Calculations on Rb3PdAuO4 in Cmcm with r²SCAN yield a calculated density of 5.82 g/cc, an energy above the lowest-energy combination of other phases of -44 meV/atom and an atomization energy per atom of 3.45 eV atom⁻¹.
Calculations on tetragonal Sn2AsSe in No. 123 with GGA-PBEsol yield a calculated density of 6.58 g/cc and a D(EF) of 0.50 per eV per atom.
Calculations on rhombohedral GaSnAsS in No. 160 with GGA-PBE yield a calculated density of 4.80 g/cc, an energy above the lowest-energy combination of other phases of 98 meV/atom and an atomization energy per atom of 3.26 eV atom⁻¹.
Calculations on SrNCl in C2/m with r2SCAN+rVV10 yield a calculated density of 3.36 g/cc, an atomization energy per atom of 4.39 eV atom⁻¹ and a D(EF) of 0.197 per eV per atom.
With r2SCAN+rVV10, we obtain for hexagonal Y3H2 in No. 194 a calculated density of 4.35 g/cc, an energy above the lowest-energy combination of other phases of 19 meV/atom, an atomization energy per atom of 4.02 eV atom⁻¹ and a D(EF) of 0.53 per eV per atom.
With r²SCAN, we obtain for cubic Mg2PtSb in No. 225 a calculated density of 7.99 g/cc, an atomization energy per atom of 3.32 eV atom⁻¹ and a D(EF) of 0.301 per eV per atom.
With r²SCAN, we obtain for trigonal Rb2Cd2Si2O7 in No. 162 a calculated density of 5.34 g/cc, an energy above the lowest-energy combination of other phases of 21 meV/atom and an atomization energy per atom of 4.78 eV atom⁻¹.
With r²SCAN, we obtain for B4P4N4Se3 in C2/m a calculated density of 2.40 g/cc, an energy above the lowest-energy combination of other phases of 17 meV/atom and an atomization energy per atom of 5.10 eV atom⁻¹.
With GGA-PBEsol, we obtain for orthorhombic Ta2Ni3P3 in No. 38 a calculated density of 9.71 g/cc and a D(EF) of 0.37 per eV per atom.
With r²SCAN, we obtain for rhombohedral LiRuCuSi in No. 166 a calculated density of 7.11 g/cc, an atomization energy per atom of 4.42 eV atom⁻¹ and a D(EF) of 0.358 per eV per atom.
With vdW-DF-cx, we obtain for orthorhombic ErTeI in No. 59 a calculated density of 6.44 g/cc and an energy above the lowest-energy combination of other phases of 8 meV/atom.
With r2SCAN+rVV10, we obtain for trigonal Cs2ScInI6 in No. 164 a calculated density of 4.12 g/cc, an energy above the lowest-energy combination of other phases of 52 meV/atom and an atomization energy per atom of 3.09 eV atom⁻¹.
Calculations on TcBeGa2 in I4/mmm with r²SCAN yield a calculated density of 7.90 g/cc, an energy above the lowest-energy combination of other phases of 129 meV/atom, an atomization energy per atom of 4.11 eV atom⁻¹ and a D(EF) of 0.18 per eV per atom.
Calculations on orthorhombic Rb2ZrTe3 in No. 36 with r2SCAN+rVV10 yield a calculated density of 4.34 g/cc and an atomization energy per atom of 3.73 eV atom⁻¹.
Calculations on rhombohedral Ba2ZrPoO6 in No. 148 with r²SCAN yield a calculated density of 7.01 g/cc, an energy above the lowest-energy combination of other phases of 10 meV/atom and an atomization energy per atom of 5.66 eV atom⁻¹.
Calculations on trigonal Li5ReO6 in No. 151 with r²SCAN yield a calculated density of 5.14 g/cc, an energy above the lowest-energy combination of other phases of -116 meV/atom and an atomization energy per atom of 4.85 eV atom⁻¹.